Computed values

Formula  Space group  Method  E_form [eV per atom]
W2TiS5Te  Cm  PET-MAD-S 1.6+D3(BJ) (machine-learned potential)  -1.01